First-principles data

MACE-MPA-0 (machine-learned potential) predicts that AgAuCuIn in No. 216 has a frequency of the lowest Γ-point optical mode (negative values denote imaginary frequencies) of 87.64 cm-1.

r²SCAN predicts that CdPbSe<sub>3</sub>Sn in No. 11 has a hole conductivity effective mass (directional harmonic mean) of 0.408 mₑ.